Cd4S2SeTe (Amm2) / LDA / formation energy -0.54 eV atom⁻¹
TiWCN (I4_1md) / PET-OMat-S (machine-learned potential) / formation energy -0.68 eV atom⁻¹
MgRuSn (Pmmm) / r²SCAN / formation energy -0.15 eV atom⁻¹
Zn2ZrN2 (P-3m1) / SG4 / formation energy -0.60 eV atom⁻¹
Ba2SiSe5 (Cm) / GGA-PBEsol / formation energy -1.22 eV atom⁻¹
RbKPdBr2Cl2 (P2/m) / PET-MAD-S 1.6 (machine-learned potential) / formation energy -1.56 eV atom⁻¹
Pb2BiNbO6 (P4/mmm) / HSE (remark: doubtful: it includes the strain energy of another functional's geometry) / formation energy -1.42 eV atom⁻¹
AgZnPO4 (I-4) / GGA-PBEsol / formation energy -1.64 eV atom⁻¹
TiRhCu2 (P4/nmm) / optPBE-vdW / formation energy -0.33 eV atom⁻¹
ZnNi2Si2 (I4/mmm) / HSE (remark: doubtful: it includes the strain energy of another functional's geometry) / formation energy -0.13 eV atom⁻¹
Sc2AlGaW2O12 (P-3) / HSE / formation energy -2.56 eV atom⁻¹
Li2RaPbSe4 (I-42m) / PET-MAD-S 1.6 (machine-learned potential) / formation energy -1.19 eV atom⁻¹